Q: What does r2SCAN+rVV10 give for Al2O3(0001) [R-3c] on a HfS2(0001) [P-3m1] substrate?
A: The work of separation is 0.420 J/m², the shortest distance across is 2.64 Å and the interface dipole is 0.372 eV.

Q: What does r2SCAN+rVV10 give for HgI2(001) [P42/nmc] on a SnO(001) [P4/nmm] substrate?
A: The work of separation is 0.194 J/m², the shortest distance across is 4.07 Å and the interface dipole is 0.211 eV.

Q: What does r2SCAN+rVV10 give for CdTe(100) [F-43m] on a CuNbO3(110) [C2/m] substrate?
A: The work of separation is 0.599 J/m², the shortest distance across is 2.28 Å and the interface dipole is -0.600 eV.

Q: What does r2SCAN+rVV10 give for Pnma GeS(001) on P-6m2 InSe(0001)?
A: The work of separation is 0.193 J/m², the shortest distance across is 3.33 Å and the interface dipole is 0.0535 eV.

Q: What does r2SCAN+rVV10 give for Pm-3m BaSnO3(100) on Amm2 KNbO3(100)?
A: The work of separation is 1.15 J/m², the shortest distance across is 2.10 Å and the interface dipole is 2.30 eV.

Task: estimate the r2SCAN+rVV10 result for Fm-3m Ac(111) on Fd-3m Si(111) (remark: this method failed a lab check: work of separation).
Answer: work of separation 3.08 J/m²

Q: What does r2SCAN+rVV10 give for Xe(100) [Fm-3m] on a GaSb(100) [F-43m] substrate, fit 2?
A: The work of separation is 0.182 J/m², the shortest distance across is 3.95 Å and the interface dipole is -0.347 eV.

Task: estimate the r2SCAN+rVV10 result for I4/mmm La2BiO2(101) on P63mc ZnO(11-20) (remark: this method failed a lab check: work of separation).
Answer: work of separation 1.32 J/m²